gas-phase ligand-exchange reaction SiH$_{2}$I$_{2}$ + SiF$_{4}$ → SiHFI$_{2}$ + SiHF$_{3}$
functional: PBE0-D3(BJ)//ωB97X-D3(BJ)
remark: not checked against measurements
enthalpy of reaction at 298 K: 13.4 kJ mol⁻¹

solution equilibrium [Y(NH$_{2}$OH)(H$_{2}$O)$_{7}$]^3+ <=> [Y(NH$_{2}$O)(H$_{2}$O)$_{6}$]^2+ + H$_{2}$O + H^+ (water as solvent), ligand, in any protonation state: hydroxylamine
functional: PBE0-D3(BJ)/SMD//B3LYP-D4 with no outer waters and a literature proton hydration energy
remark: the same calculation in ωB97M-V/SMD missed its lab check; the method's mean absolute error on like measurements is 4.1 log units
ionisation constant pKa at 25 °C: 6.1

fluorine substituting for oxygen in amorphous indium gallium zinc oxide (In:Ga:Zn = 2:3:1), O site, originally CN = 3 with r(O–In) = 2.05, 2.08, 2.11 Å
functional: HISS
remark: a learned potential made the glass; not checked against measurements; one site in one model
Fermi level, counted upwards from the conduction band minimum, at which the ion takes two electrons and parts into a neutral O vacancy and a distant ion (charge +1): 0.22 eV

reaction AlH$_{3}$(N(CH$_{3}$)$_{3}$)* → AlH$_{3}$* + N(CH$_{3}$)$_{3}$* on Rh(111) precovered with 9.9 F per nm², periodic surface cell of 1.01 square nanometres
functional: r²SCAN+rVV10//rev-vdW-DF2
remark: the same calculation in rev-vdW-DF2 missed its lab check on clean surfaces' barriers; an adsorbed state may be short-lived; it may split as it lands; the energy of spin polarization is rev-vdW-DF2's; the slab's lower magnetic state isn't used
energy barrier for the surface reaction from the adsorbed initial state: 2.55 eV

monoclinic hafnium oxide (space group P2$_{1}$/c, #14), N–N defect pair (N$_{O}$–N$_{O}$), O sites: CN = 3 to Hf, d$_{avg}$ = 2.08 Å, and CN = 3 to Hf, d$_{avg}$ = 2.08 Å, M = 1 μB (q = +1), 0 μB (q = 0)
functional: hybrid DFT (HSE06)
remark: it has rearranged away from the named sites; one charge is never the lowest (negative U); the host also self-traps holes; such values missed their lab check
PL band width W(0 K) for hole capture by the 0 state: 0.54 eV

trigonal Al$_{3}$Ni$_{2}$ (space group P$\bar{3}$m1, #164), randomly distributed substitutional N on Ni sites, 6.0 defects per 100 lattice sites, i.e. 15% of the Ni sublattice
functional: DFT (PBEsol)
remark: many defects may have changed form on relaxing
crystal density: 4.58 g/cm^3
volume dilatation referred to a perfect lattice of as many sites (uncertain by no less than 0.5 percentage points): -0.4 %

amorphous Ga-Zn oxide (Ga:Zn = 1:2), Zn atom (bonded to 4 O; 2.41 Å from the defect) at an O vacancy holding one H (charge +1; as H on metal; the missing O was bonded to 1 Ga and 3 Zn; nearest metals Zn at 1.8 Å, Zn at 1.9 Å, Zn at 2.8 Å, Ga at 3.0 Å and Zn at 3.2 Å)
functional: DFT (r2SCAN)
remark: such values missed their lab check; a learned potential made the glass; includes a lasting rearrangement of the glass
nuclear quadrupole coupling constant C_Q of ⁶⁷Zn: 42.7 MHz
EFG tensor asymmetry: 0.27

amorphous In-Ga oxide (In:Ga = 1:1), O atom (bonded to 1 In and 2 Ga; 3.74 Å from the defect) at interstitial H (charge +1; as a hydroxyl; nearest metals Ga at 2.4 Å, Ga at 2.5 Å, In at 2.6 Å, In at 2.6 Å and In at 2.7 Å)
functional: DFT (r2SCAN)
remark: not checked against measurements; a learned potential made the glass; without the cell's charged background, about 0.2 eV higher per unit of positive charge; with the core hole its sign may differ
O 1s XPS binding energy shift (initial-state approximation) referenced to the mean of all O sites in the defect-free film: 0.63 eV
initial-state O 1s core-level shift (CLS) from the same atom's binding energy in the pristine structure: 0.55 eV

bare CoSi2(111), ending in a Si-Co-Si trilayer, Cl atom (bonded to Mo) of intact adsorbed MoOCl4, coverage 0.91 per nm²
functional: r²SCAN ΔSCF on r²SCAN+rVV10 geometries
remark: not checked against measurements; partly dissociated, with a bond stretched by over 18%; at best metastable, as a reacted form is lower
Cl 2p3/2 BE shift, initial-state part (adsorbate-free surface WF added, reference: Cl bonded to Mo in gas-phase MoOCl$_{4}$): -0.89 eV

Sb-site-doped InSb (F-43m) with 9.0×10²⁰ S atoms per cm³ (6.25% of that sublattice), ordered doping with neutral centers, lattice parameters constrained to undoped r2SCAN+rVV10 values, excluding spin-orbit coupling
functional: DFT (r2SCAN)
remark: not checked against measurements; the sampled k-points may miss some valleys
Fermi energy measured from the bottom of the conduction band in the dopant-free host with as many added electrons and a uniform neutralizing background: 1.076 eV

indium nitride (InN), Fe-on-In substitution, growth conditions Δμ_Fe = -0.11 eV and Δμ_In = 0 eV, measured from the elemental solids or gases
functional: r²SCAN with HSE06 band edges
remark: an unsure finite-size correction; not checked against measurements
charge-state +3 formation energy (E$_{F}$ at the VB maximum): -0.05 eV
charge-state +2 formation energy (E$_{F}$ at the VB maximum): 0.03 eV
charge-state +1 formation energy (E$_{F}$ at the VB maximum): 0.22 eV
charge-state 0 formation energy (E$_{F}$ at the VB maximum): 0.66 eV
midgap formation energy: 0.56 eV

V_O defect in the interface region of a-La$_{2}$O$_{3}$ on a-HfO$_{2}$, 4.1 Å deep in the a-HfO$_{2}$ layer measured from interface 2, bonded to 3 Hf
functional: HISS
remark: one site in one model; shallow levels aren't counted; a nearby site is lower; a lower state of another sort isn't counted; a lower structure may be missing
q(E$_{F}$ = E$_{VBM}$), a-La$_{2}$O$_{3}$: 2 e
stable charge state at the CBM of amorphous La$_{2}$O$_{3}$: -2 e

cubic iridium (Ir) (space group Fm$\bar{3}$m, #225), brittle cleavage along a (111) sheet of P solutes occupying Ir lattice sites, P coverage 3.91 atoms nm⁻² or 1 per 4 primitive 1×1 cells, no net cell charge, cleavage through a 2.22 Å interlayer gap, P on the relaxed free surface after separation
functional: DFT (r2SCAN)
Bader charge on P: 0.24 e
minimum P-Ir distance: 2.32 Å
P height above the topmost host atom: 0.10 Å

NH$_{2}$(ads) on Ru(10$\bar{1}$5) at a preadsorbed DMBD coverage of 1.2 nm⁻², 1.69 nm² cell, dmbd: 2,3-dimethylbutadiene
functional: rev-vdW-DF2
remark: this method missed its lab check on clean surfaces
formation energy ΔE$_{f}$ with respect to gaseous NH$_{3}$ and H$_{2}$: -1.27 eV

zinc-blende GaP (space group F-43m), Ir on Ga's site, in its lowest form at each charge
functional: hybrid DFT (HSE06)
remark: the spin is unsure; not checked against measurements
lowest principal value of the force dipole tensor at defect charge q = 0 (positive when it dilates the crystal): -7.5 eV
second-largest principal component of the elastic dipole tensor for charge state 0 (positive if the defect expands the lattice): -7.3 eV
elastic dipole tensor, max. principal value (q = 0, > 0 for expansion): 5.9 eV

F-substituted anatase TiO$_{2}$ (I41/amd) ([F] = 9.1×10²⁰ cm⁻³, 1.56% of O sites), periodically repeated neutral dopants, lattice constants fixed at the undoped r2SCAN values, no SOC
functional: LAK on r²SCAN geometries
remark: not checked against measurements
Ω$_{cell}$ × rms electron–dopant matrix element M$_{kk}$′ for k and k′ 0.66 Å⁻¹ apart at 0.12 eV from the band edge: 5 eV Å³